First-principles data

Within r2SCAN+D3(BJ), monoclinic C₂H₆Cu (P2₁/c, monoclinic) is found to have a D_calc of 2.252 g/cm3, a mean nearest-neighbor separation of 1.189 Å, an a-axis length of 6.216 Å, a unit-cell parameter b of 6.208 Å, a c-axis length of 8.297 Å and a conventional-cell β of 120.4 °.
Within DFT-HSE06, rhombohedral Ca₂BO₃F (R3̄c, rhombohedral) is found to have a D_calc of 1.697 g/cm3, a mean nearest-neighbor separation of 1.714 Å, an a-axis length of 5.304 Å, a c-axis length of 38.06 Å and an average distance from the Ca site to its 4 nearest neighbors of 2.216 Å.
Ir5NiCu4 (P3m1) was studied in DFT-PBEsol, where its D_calc equals 16.38 g/cm3, its mean nearest-neighbor separation equals 2.574 Å, its a-axis length equals 2.656 Å, its c-axis length equals 21.15 Å and its average distance from the Ir site to its 12 nearest neighbors equals 2.654 Å.
tetragonal Pt₂AgCu₂ (I4mm, tetragonal) was studied in DFT-PBEsol, where its D_calc equals 14.99 g/cm3, its mean nearest-neighbor separation equals 2.592 Å, its a-axis length equals 2.761 Å, its c-axis length equals 18.17 Å and its average distance from the Pt site to its 12 nearest neighbors equals 2.754 Å.
orthorhombic In₂O₃ (Cmc2₁, orthorhombic) was studied in DFT-r2SCAN, where its D_calc equals 4.764 g/cm3, its mean nearest-neighbor separation equals 2.011 Å, its a-axis length equals 11.16 Å, its unit-cell parameter b equals 6.232 Å, its c-axis length equals 5.565 Å and its average distance from the In site to its 4 nearest neighbors equals 2.052 Å. When In2O3 (bixbyite, Ia-3) is measured, the density is 7.17 g/cm³ (theoretical (X-ray) density).
rhombohedral Nb₈CuNi₃Ag₁₂ (R3̄m, rhombohedral) was studied in DFT-r2SCAN, where its D_calc equals 9.405 g/cm3, its mean nearest-neighbor separation equals 2.722 Å, its a-axis length equals 10.53 Å, its c-axis length equals 12.57 Å and its average first-shell bond length around the Ag site equals 2.763 Å.
Within DFT-r2SCAN, orthorhombic AlGaB₄ (Fmm2, orthorhombic) is found to have a D_calc of 4.327 g/cm3, a mean nearest-neighbor separation of 1.966 Å, an a-axis length of 6.060 Å, a unit-cell parameter b of 10.48 Å and a c-axis length of 13.53 Å.
monoclinic MgZrGa₆ (C2/m, monoclinic) (C2/m order) was studied in DFT-r2SCAN, where its D_calc equals 6.426 g/cm3, its mean nearest-neighbor separation equals 2.840 Å, its a-axis length equals 11.72 Å, its unit-cell parameter b equals 8.258 Å, its c-axis length equals 9.024 Å and its conventional-cell β equals 108.6 °.